Calculations on LaNbO<sub>8</sub>TaY in P2 (+0.75% biaxial strain in the (001) plane) with CHGNet 0.3.0+D3(BJ) (machine-learned potential) yield an energy difference ΔE with respect to the unstrained lattice of 0.788 meV per atom and an average in-plane normal stress (+ tensile, − compressive) of 1.227 GPa.
With MACE-MPA-0 (machine-learned potential), we obtain for lead titanate (PbTiO<sub>3</sub>) in Amm2 (-1% biaxial strain in the (100) plane) an energy difference ΔE with respect to the unstrained lattice of 0.974 meV per atom and an average in-plane normal stress (+ tensile, − compressive) of -1.243 GPa.
Calculations on Cd<sub>3</sub>MgO<sub>4</sub> in P3m1 (+1% uniaxial strain along [0001]) with AM05 yield an energy difference ΔE with respect to the unstrained lattice of 0.354 meV per atom and a stress along the uniaxial loading direction (positive for tension) of 0.803 GPa.
With DFT (LDA), we obtain for WMoIrAg in Pmm2 (+1.6% uniaxial strain along [100], other dimensions held) (remark: doubtful) an energy difference ΔE with respect to the unstrained lattice of 5.634 meV per atom.
Calculations on Ba<sub>2</sub>Fe<sub>4</sub>S<sub>3</sub>Se<sub>3</sub> in Amm2 (+4.5% shear strain between [010] and [001]) with SevenNet-l3i5 (machine-learned potential) yield an energy difference ΔE with respect to the unstrained lattice of 1.141 meV per atom and a tangential stress of 0.412 GPa.
With SevenNet-0 (machine-learned potential), we obtain for CdZn9 in Amm2 (+0.75% biaxial strain in the (001) plane) an energy difference ΔE with respect to the unstrained lattice of 0.189 meV per atom and an average in-plane normal stress (+ tensile, − compressive) of 0.240 GPa.
Calculations on MoW<sub>7</sub> in C2/m (+0.8% uniaxial strain along [010]) with SevenNet-l3i5 (machine-learned potential) yield an energy difference ΔE with respect to the unstrained lattice of 0.749 meV per atom and a stress along the uniaxial loading direction (positive for tension) of 1.854 GPa.
Calculations on tetragonal Ru2Si3 in P-4c2 (-1.5% uniaxial strain along [001]) with PET-MAD-S 1.6+D3(BJ) (machine-learned potential) yield an energy difference ΔE with respect to the unstrained lattice of 2.427 meV per atom and a stress along the uniaxial loading direction (positive for tension) of -3.720 GPa.
Calculations on Al<sub>2</sub>C<sub>3</sub>Ti<sub>5</sub> MAX phase (-2% biaxial strain in the (0001) plane) with MACE-MPA-0 (machine-learned potential) yield an energy difference ΔE with respect to the unstrained lattice of 13.04 meV per atom and an average in-plane normal stress (+ tensile, − compressive) of -8.233 GPa.
Calculations on AsGaIn<sub>3</sub>N<sub>3</sub> in Amm2 (+3% shear strain between [001] and [100]) with revPBE+D3(BJ) yield an energy difference ΔE with respect to the unstrained lattice of 2.454 meV per atom and a tangential stress of 1.520 GPa.
With DFT-PBE, we obtain for AlCu<sub>2</sub>InO<sub>4</sub> in P-3m1 (-0.5% uniaxial strain along [0001]) an energy difference ΔE with respect to the unstrained lattice of 0.345 meV per atom and a stress along the uniaxial loading direction (positive for tension) of -1.685 GPa.
With GFN1-xTB (tight binding), we obtain for MnP-type nickel monosilicide in Pnma (+2.4% biaxial strain in the (001) plane, other dimensions held) (remark: doubtful: it relaxed to a cell whose proportions differ from the given one's by over 8%) an energy difference ΔE with respect to the unstrained lattice of 10.45 meV per atom and an average in-plane normal stress (+ tensile, − compressive) of 4.492 GPa.
Calculations on BCSi<sub>4</sub>Ti<sub>12</sub> in P-62m (-1.6% biaxial strain in the (0001) plane) with SevenNet-l3i5 (machine-learned potential) yield an energy difference ΔE with respect to the unstrained lattice of 5.800 meV per atom and an average in-plane normal stress (+ tensile, − compressive) of -4.043 GPa.
Calculations on ZrTiGeSi3 in C2 (-2% biaxial strain in the (001) plane) with PET-OMat-S (machine-learned potential) yield an energy difference ΔE with respect to the unstrained lattice of 10.94 meV per atom and an average in-plane normal stress (+ tensile, − compressive) of -5.696 GPa.
Calculations on Mo<sub>2</sub>NbTaW<sub>2</sub> in Amm2 (-0.8% biaxial strain in the (100) plane) with MACE-MPA-0 (machine-learned potential) yield an energy difference ΔE with respect to the unstrained lattice of 3.815 meV per atom and an average in-plane normal stress (+ tensile, − compressive) of -4.651 GPa.
With PET-MAD-S 1.6 (machine-learned potential), we obtain for Cs2Pb2Cl3Br3 in P-4m2 (+1% biaxial strain in the (001) plane) an energy difference ΔE with respect to the unstrained lattice of 1.446 meV per atom and an average in-plane normal stress (+ tensile, − compressive) of 0.529 GPa.